| formula | space group | theory | result |
|---|---|---|---|
| KTP-type CrFKO₄P | - | r²SCAN+U | C44 56.7 GPa; C55 57.3 GPa; C66 44.7 GPa |
| dithallium tritelluride (Tl₂Te₃) | #9 | r²SCAN+rVV10 | C46 0.0 GPa |
| C₁₂H₁₂Br₂CdN₂ | #15 | r²SCAN+rVV10 | C46 4.9 GPa |
| LaMn₁₀Si₂ | #5 | DFT-r2SCAN | C46 1.6 GPa |